DFT results

GaInAl2N4 (space group C2/m), on the lattice of ScInAl2N4 | DFT (r2SCAN) | compression modulus: 191 GPa
Fe3CoN4 (space group Pmm2, No. 25) | MS1 | electronic density of states near the Fermi level (within about 0.4 eV): 0.392 states/eV per atom